Computed values

| Compound | Space group | Theory | Remark | Result |
|---|---|---|---|---|
| beryllium diphosphide | C2/c | r2SCAN+SOC | The undoped crystal's own electrons and holes change the coefficient by 10 μV/K or more up to 10¹⁸ per cm³ at 900 K, and the second set's often at heavier doping and lower temperature too. Those values hang on the gap, and on giving electrons and holes the same relaxation time. r2SCAN usually makes a gap too narrow. HSE06 gives these bands a gap of 1.53 eV | undoped Seebeck coefficient (600 K) 55 μV/K; undoped Seebeck coefficient (900 K) 45 μV/K |
| CsAu(NH$_{3}$) | C2/c | HSE06+SOC | - | undoped Seebeck coefficient with scattering by density of states (600 K) 225 μV/K; undoped Seebeck coefficient with scattering by density of states (900 K) 184 μV/K |